First-principles data

Q: What does r²SCAN give for silver hydrogen fluoride (P-6m2, no. 187)?
A: The density is 4.66 g/cm³, the energy above competing phases is 44 meV/atom and the cohesive energy is 3.13 eV/atom.

Q: What does DD-RSH-CAM with spin-orbit coupling give for luzonite-type InGa₃P₄ (P-43m, no. 215)?
A: The calculated excess of the least direct gap over the band gap by DD-RSH-CAM is 0.00 eV.